First-principles data

Calculations on Si3C (space group Imm2) (-3% biaxial strain in the (001) plane) with r2SCAN meta-GGA yield a lattice constant a of 3.312 Å, a lattice constant b of 11.17 Å, a lattice constant c of 6.195 Å, a density of 2.791 g/cm³, a mean distance to the nearest neighbour of 1.967 Å and a shortest distance from Si to its first shell of neighbours of 1.977 Å. Calculations on MgRbCl3 (space group Pm-3m) with r2SCAN meta-GGA yield a lattice constant a of 5.005 Å, a density of 2.862 g/cm³, a mean distance to the nearest neighbour of 2.710 Å, a shortest distance from Rb to its first shell of neighbours of 3.539 Å and a longest distance from Rb to its first shell of neighbours of 3.539 Å. In experiments on MgRbCl3 (6H, P63/mmc), the density is 2.77 g/cm³ (single crystal).